Computed values

| Crystal | Symmetry | Case | Method | Remark | Result |
|---|---|---|---|---|---|
| reaction Nb(CH₃O)* → Nb* + CH₃O* on Si-terminated NbSi₂(101̄2) | - | - | r2SCAN+rVV10//rev-vdW-DF2 | this method puts whole depositions too far uphill; the surface itself rearranges | Δ_rE for separately adsorbed species 0.28 eV |
| Zn(C₂H₅)Cl* dissociation into ZnCl* and C₂H₅* on Ru(0001) | - | - | rev-vdW-DF2 | this method missed its lab check; only an estimate, as no saddle converged; a reactant or product has no intact minimum | E_a,app (from the gas-phase reactant) -0.25 eV |
| gaseous CN | - | name: cyano radical | ωB97M-V without VV10//ωB97X-D3(BJ) | not checked against measurements | mean static electronic polarisability 3.26 Å³ |
| regular silicon-silicon bond near the interface of SiO₂ on Si₀.₅Ge₀.₅(001) biaxially strained to match silicon | - | 1.6 Å into the Si0.5Ge0.5 from interface 1, total charge 0, reaction: Si-Si + H2 → Si-H + H-Si | hybrid DFT (HSE06) | one path at one site in one model; the reactants have a lower arrangement; not checked against measurements | initial-state energy relative to the isolated neutral site and gas-phase H₂ 0.80 eV |
| gaseous SnMe3 | - | name: trimethyltin | ωB97X-D3(BJ) | - | r(Sn-C) (center to ligand) 2.152 angstrom; θ_C-Sn-C 108 ° |
| the reaction MoO(NH2)Cl* → MoO(NH2)* + Cl* on Mo/N-terminated β-Mo2N(001) | - | - | optB88-vdW//rev-vdW-DF2 | the same calculation in rev-vdW-DF2 missed its lab check | forward barrier E_a,fwd, referenced to the adsorbed reactant 0.03 eV |
| cubic boron phosphide (BP) | #216 | three-layer (111) twin lamella, for the pair of bounding faces | DFT (r2SCAN) | not checked against measurements | fault energy per unit area 39.2 mJ/m²; unrelaxed fault energy 53.6 mJ/m² |
| bare Si(100)-p(2×2) surface with asymmetric dimers | - | one impact of a neutral 50 eV Ar atom, normally incident on a substrate at 0 K, aimed 0.1 Å off the outermost silicon atom, along a line 0.10 Å from top-layer silicon and 1.82 Å from silicon 1.4 Å beneath the top, depths from the outermost substrate atom, negative on the vacuum side | r2SCAN molecular dynamics | one trajectory, not a mean | kinetic energy of the target slab 0.8 fs into the simulation 0.00 eV; kinetic energy of the target slab 5 fs into the simulation 0.00 eV; kinetic energy of the target slab 9.2 fs into the simulation 0.01 eV; kinetic energy of the target slab 13.5 fs into the simulation 0.16 eV; kinetic energy of the target slab 18.1 fs into the simulation 6.70 eV; kinetic energy of the target slab 19.2 fs into the simulation 13.54 eV |
| cyclo[C(CH3)CH2CH2CH2CH] adsorbed on Si-terminated ZrSi2(021) (axes c < a < b) | - | - | rev-vdW-DF2 | this method missed its lab check on binding energies | harmonic-oscillator adsorption free energy at 10 Pa, 200 °C 0.30 eV; harmonic-oscillator adsorption free energy at 10 Pa, 300 °C 0.58 eV; harmonic-oscillator adsorption free energy at 10 Pa, 400 °C 0.86 eV |
| amorphous InGaZnO₄ | - | O atom (bonded to 2 Ga and 1 Zn; 3.14 Å from the defect) at interstitial H (charge -1; as a hydroxyl; nearest metals Zn at 2.3 Å, In at 2.4 Å, Zn at 2.4 Å, Zn at 2.5 Å and Zn at 2.8 Å) | HSE06 on r2SCAN geometries | such values missed their lab check; a learned potential made the glass; it may ionize in a larger cell; metals trap two of the electrons, and in HSE06 such forms are almost never as stable as charge +1; includes a lasting rearrangement of the glass | electric quadrupole coupling constant C_Q of the O-17 nucleus 4.38 MHz |
| amorphous ternary oxide containing gallium and zinc in a mole ratio of 1 to 1 | - | Ga atom (bonded to 4 O; 3.36 Å from the defect) at interstitial H (charge -1; as H on metal; nearest metals Ga at 1.6 Å, Ga at 2.2 Å, Ga at 3.0 Å, Zn at 3.1 Å and Zn at 3.3 Å) | DFT (r2SCAN) | not checked against measurements; a learned potential made the glass; usually not the lowest form at this charge; without the cell's charged background, about 0.2 eV higher per unit of positive charge; with the core hole its sign may differ | initial-state Ga 1s core-level binding energy shift relative to the Ga average in the defect-free film 0.05 eV; defect-induced initial-state shift in the Ga 1s binding energy of the same atom -0.05 eV |
| surface-hydroxylated m-HfO₂(1̄11) (2.3 OH_t and 2.3 OH_br per nm²) | - | Br atom (bonded to Hf of the surface; accepting an H bond from O) of reacted HfBr4 (split into Br3Hf (on Hf and O) and Br (on Hf)), adsorbate coverage of 0.76 per nm² | PBEsol ΔSCF on r2SCAN+rVV10 geometries | not checked against measurements; other products may be lower | Br 3d5/2 CLS vs. Hf-bonded Br in gas-phase HfBr₄ -3.04 eV |
| silicon nitride (Si₃N₄) | - | N PKA, β-Si₃N₄ type, PKA site: off 3-fold axes, CN = 3 (Si), cell: 182 atoms, 0 K, recoil angle to a neighbor→PKA bond vector ≈ 3°, to a PKA→neighbor bond vector = 54°, to c = 93°, impact parameter b = 0.2 Å for N at 4.2 Å along the recoil direction | r2SCAN molecular dynamics | - | peak kinetic energy of any non-PKA atom (11.9 eV recoil) 1.1 eV; peak kinetic energy of any non-PKA atom (14.3 eV recoil) 1.3 eV; peak kinetic energy of any non-PKA atom (17.2 eV recoil) 1.4 eV; peak kinetic energy of any non-PKA atom (18.8 eV recoil) 1.5 eV; peak kinetic energy of any non-PKA atom (20.6 eV recoil) 1.4 eV |
| wurtzite ZnO | P63mc | Mg migration by the interstitial mechanism, path: the lowest for long-range travel within one plane, charge +2 | DFT-PBEsol | a rival form or path lies close; not checked against measurements | lowest principal value of the migration dipole tensor, P_saddle − ⟨P_ground⟩ with the ground state averaged over its orientations (positive when it dilates the lattice) 0.0 eV; second-largest eigenvalue of the migration dipole tensor P_sad − ⟨P_gs⟩, ground state averaged over its orientations, positive sign for dilation 2.2 eV; largest principal value of the saddle-point elastic dipole tensor relative to the orientationally averaged ground-state dipole tensor (positive for lattice expansion) 3.0 eV |
| surface step [Al(C₂H₅)(acac)]_ads → [Al(C₂H₅)]_ads + [acac]_ads on the Al/Co-terminated (110) facet of CoAl | - | acac: acetylacetonate | harmonic transition-state theory on optB88-vdW//rev-vdW-DF2 | the same calculation in rev-vdW-DF2 missed its lab check on barriers; the saddle has no imaginary mode on a rigid slab; DFT didn't follow the whole path | base-10 logarithm of the per-site reverse rate constant in s⁻¹ at 300 °C and unit coverages 10.8 |
| amorphous SiO2 with 4.1 OH per nm² | - | reaction O-H* + Mo(PhEt)2 → O-Mo(PhEt)(PhEt·H)* (Mo(PhEt)2 = bis(ethylbenzene)molybdenum) at a full inhibitor layer of trimethoxy(propyl)silane (bound by Si(nPr)(OMe)3 + H* → SiC5H13O2* + CH4O; 2.8 per nm²), 1.45 nm² cell, gas at 10 Pa | transition-state theory on r2SCAN+rVV10 | not checked against measurements; an unconfirmed saddle; one patch of a glass that a learned potential made; the product can fall back, so it assumes a further step that takes 1 s; the slab has a lower form; with estimated vibrations | log₁₀ of the net reaction rate per surface site (s⁻¹) at 150 °C, side reactions ignored -44.9; log₁₀ of the net reaction rate per surface site (s⁻¹) at 250 °C, side reactions ignored -39.3; log₁₀ of the net reaction rate per surface site (s⁻¹) at 350 °C, side reactions ignored -35.5 |